Computed values

In-Zn-O in the amorphous phase (In:Zn at. ratio 2:1), O atom (of a hydroxyl; neighbours Zn at 2.13 Å (which has 5 O), In at 2.17 Å (6 O), In at 2.27 Å (6 O); H at 0.978 Å; 0.98 Å from the defect) at interstitial H (charge +1; as a hydroxyl; nearest metals Zn at 2.4 Å, In at 2.5 Å, Zn at 2.5 Å, In at 2.9 Å and Zn at 3.1 Å) by r2SCAN with a full core hole (remark: such values missed their lab check; a learned potential made the glass) → shift in the O K-edge absorption threshold with respect to the same atom without the defect 1.98 eV, O K-edge XANES centroid shift (same atom, with defect minus without) 0.85 eV
cubic La2O3 (Ia-3), Pt_{i} by r2SCAN with HSE06 band edges (remark: a lower state may be missing; the guest may have taken a host atom's site; a further charge may be stable) → minimum stable charge state -2 e
4H-SiC:Cd (P63mc, [Cd] = 3.0×10²¹ cm⁻³, 6.25% of Si sites), periodic array of neutral dopants, site beside 4 C (hexagonal), at the undoped r2SCAN lattice, site symmetry 3m, no spin-orbit coupling by HSE06 on r2SCAN geometries (remark: not checked against measurements; another form is close in energy, and other methods may prefer it) → ratio of doped to undoped valence-band velocity, folding-corrected, at the level for one hole per dopant 0.73, unfolded VB spectral weight retention at the one-hole-per-dopant level 61 %, share of the band on Cd in the valence band at the level that one hole per dopant would reach 0.9 %, share of the band on the replaced atom before doping, valence band, at the level that one hole per dopant would reach 1.8 %
IrAl (Pm-3m), Mo migration by the vacancy mechanism, on Al's site, paired with a vacancy of Al by optB86b-vdW on r2SCAN geometries (remark: the same calculation in r2SCAN missed its lab check) → activation energy for diffusion with a frozen-in vacancy concentration 3.14 eV